Simulation summary

Crystal, System, Method, Remark, "Ir 4f7/2 binding energy (referenced to the Fermi level, calibrated to one measured line) [eV]", Ir 4f7/2 core-level shift with respect to the substrate line [eV]
pristine iridium (111) substrate, "surface Ir atom (bonded to 9 Ir, and to C of the adsorbate; 0.1 Å above the adsorbate-free surface's top heavy atom) beside reacted Ru(EtCp)2 (split into C14H17Ru (on Ir) and H (on Ir)), θ = 0.98 nm⁻²", PBEsol ΔSCF on r2SCAN+rVV10 geometries, "its lab check passed, but had no case like this; other products may be lower", 60.61, -0.19